DFT results

1. w-aluminum nitride, Ca_Al–Va_N pair, charge -1, spin 1/2, about C1 symmetry, nucleus: Ca with 4 N at 2.20 to 2.95 Å, part of the defect, 2.94 Å from the atom with the most spin: r2SCAN on HSE06 geometries (remark: the isotropic part lacks core polarization) isotropic ⁴³Ca hyperfine coupling a -3.51 MHz, axial ⁴³Ca hyperfine coupling b (A∥ = a + 2b) -3.11 MHz